r²SCAN run on trigonal S1 Sb2 Sc3 (space group P-3m1) finished: net magnetization = 0.00 μB per atom